First-principles data

| formula | space group | case | functional | remark | E<sub>surf</sub> [J/m2] | measured |
|---|---|---|---|---|---|---|
| monoclinic Ga2S3 | Cc | (010) surface, 6.4 Å film | DFT (PBEsol) | - | 0.43 | - |
| TaNbC (11-20) | P3m1 | 4.7-Å-thick slab | DFT-LDA | doubtful: it includes the strain energy of another functional's geometry | 3.74 | - |
| Hf<sub>3</sub>Zr<sub>3</sub>SiC<sub>2</sub>N<sub>3</sub> (010) | Cm | 15.0-Å-thick slab | DFT (r2SCAN) | doubtful: it includes the strain energy of another functional's geometry | 3.11 | - |
| hexagonal Na<sub>3</sub>Bi (0001) | P6<sub>3</sub>/mmc | 19.3-Å-thick slab | DFT (PBEsol) | - | 0.27 | - |
| PdNiGeSi (100) | Pmn2<sub>1</sub> | 5.2-Å-thick slab | DFT (PBE) | - | 1.23 | - |
| PdNi<sub>2</sub> (11-20) | P-3m1 | 6.6-Å-thick slab | DFT (PBE) | - | 1.77 | - |
| rocksalt HfN (001) | Fm-3m | 11.3-Å-thick slab | MACE-MPA-0 (machine-learned potential) | - | 1.38 | - |
| ZnGeN<sub>2</sub> (11-20) | R3m | 9.7-Å-thick slab | SevenNet-0 (machine-learned potential) | - | 1.04 | - |
| face-centered cubic Pd (110) | - | 13.9-Å-thick slab | MEAM (force field) | - | 1.73 | Pd (fcc, Fm-3m): mean surface energy 2.1 J/m² |
| AlB<sub>2</sub>N<sub>3</sub> (010) | Cm | 7.9-Å-thick slab | PET-MAD-S 1.6 (machine-learned potential) | - | 1.52 | - |
| BiCuSeO (100) | P4/nmm | 7.9-Å-thick slab | MACE-MPA-0+D3(BJ) (machine-learned potential) | - | 0.76 | - |
| Cu<sub>2</sub>O (111) | Pn-3m | 7.3-Å-thick slab | LDA+U | doubtful: it includes the strain energy of another functional's geometry | 1.18 | - |
| SrZnAlSi<sub>2</sub> (11-20) | P3m1 | 4.2-Å-thick slab | PBE+D4 | - | 0.97 | - |
| Hf<sub>2</sub>Au (001) | I4/mmm | 5.8-Å-thick slab | DFT (r2SCAN) | doubtful: it includes the strain energy of another functional's geometry | 2.98 | - |
| Ag2GeS3 | Cmc21 | (100) surface, 17.5 Å film | DFT (PBEsol) | - | 0.16 | - |
| B2 YIr (110) | - | 19.1-Å-thick slab | DFT (r2SCAN) | - | 1.64 | - |
| monoclinic Ga<sub>2</sub>O<sub>3</sub> (100) | - | 17.9-Å-thick slab | vdW-DF2 | doubtful: it includes the strain energy of another functional's geometry | 0.48 | - |
| wurtzite AlN (11-20) | - | 4.7-Å-thick slab | DFT (PBEsol) | doubtful: it includes the strain energy of another functional's geometry | 2.46 | - |
| Fe<sub>2</sub>CoNi (100) | Imm2 | 7.4-Å-thick slab | MEAM (force field) | - | 2.20 | - |
| Ga<sub>2</sub>Al<sub>2</sub>SbAs<sub>3</sub> (11-20) | R3m | 8.3-Å-thick slab | DFT-LDA | doubtful: it includes the strain energy of another functional's geometry | 0.75 | - |
| θ-TaN | P-6m2 | (11-20) surface, 4.4 Å film | WC | doubtful: it includes the strain energy of another functional's geometry | 3.69 | - |
| Ga5P4As | Cm | (010) surface, 7.8 Å film | PBE+D3 | doubtful: it includes the strain energy of another functional's geometry | 0.89 | - |
| TiTaSiGe (100) | Pmn2<sub>1</sub> | 7.0-Å-thick slab | PET-MAD-S 1.6 (machine-learned potential) | - | 1.80 | - |
| beta-cristobalite SiO<sub>2</sub> (110) | I-42d | 8.9-Å-thick slab | DFT (PBE) | - | 1.90 | SiO2 (phase not stated): mean surface energy 0.287 J/m² |
| RuRh (11-20) | P-6m2 | 8.1-Å-thick slab | DFT (PBEsol) | - | 3.35 | - |
| ZnAs | Pbca | (010) surface, 7.3 Å film | vdW-DF2 | doubtful: it includes the strain energy of another functional's geometry | 0.55 | - |
| chalcopyrite ZnSiAs2 | I-42d | (110) surface, 7.9 Å film | rSCAN | doubtful: it includes the strain energy of another functional's geometry | 0.76 | - |
| Ta<sub>2</sub>O<sub>5</sub> (010) | Cmmm | 13.0-Å-thick slab | vdW-DF-cx | - | 0.93 | - |
| B2 CoAl (110) | - | 6.0-Å-thick slab | DFT (PBE) | doubtful: it includes the strain energy of another functional's geometry | 2.16 | - |
| TiNbAlC (11-20) | P-3m1 | 6.1-Å-thick slab | DFT (PBE) | doubtful: it includes the strain energy of another functional's geometry | 2.53 | - |
| W2Mo | Fmmm | (010) surface, 6.7 Å film | DFT (PBEsol) | - | 3.52 | - |
| ordered W<sub>0.6</sub>Mo<sub>0.4</sub> (100) | C2/m | 3.5-Å-thick slab | PET-OMAD-S (machine-learned potential) | - | 3.49 | - |